Simulation summary

[r2SCAN] Nb2Mo4C5 (space group C2/m), dilute O impurity: heat of solution of O on C's site = -1.98 eV, heat of solution of O on C's site at saturation = 1.67 eV, change of volume by one atom of O on C's site = 0.2 Å³
[r2SCAN] Bi2MgO5 (space group Pbca): net moment = 0.0 μB per atom
[PBEsol] Ni8IrAl8Si2 (space group R-3m): shear modulus = 78 GPa, Young's modulus = 203 GPa
[HSE06] La2ZnPdO6 (space group P21/c): net moment = 0.0 μB per atom
[HSE06] GdSn2TaV8O28 (space group P21): computed least direct gap = 4.08 eV
[r2SCAN] La2LuMgSi2O9F (space group P1): volume = 13 Å³ per atom
[r2SCAN+U] V3(PO4)2 (space group Pca21), neutral Vac_V center, V-rich conditions: defect formation energy = 1.6 eV
[r2SCAN+rVV10] Li2TeCl6 (space group P-31m), (11-23) surface: surface energy = 0.2 J/m²
[r2SCAN] LiPtAl2(111) (space group Fm-3m), same orientation, cut at a different position: surface energy = 1.3 J/m²
[r2SCAN+U] LiCuNiMn3O8 (space group P213): net moment = 0.5 μB per atom
[r2SCAN] HgPb3 (space group Pm-3m), (211) surface: surface energy = 0.4 J/m²
[r2SCAN] NbFeSb (space group Pnma): largest atomic moment = 2.09 μB, magnetisation = 0.00 T, size of the spin polarisation at Fermi level = 0.00 %, lead of parallel spins over the best other order = -53 meV per magnetic atom